Hf3TiO8 (C222); GGA-PBEsol; alloy formation enthalpy from the I41/amd parent compounds TiO$_2$ and HfO$_2$ 16.02 meV atom⁻¹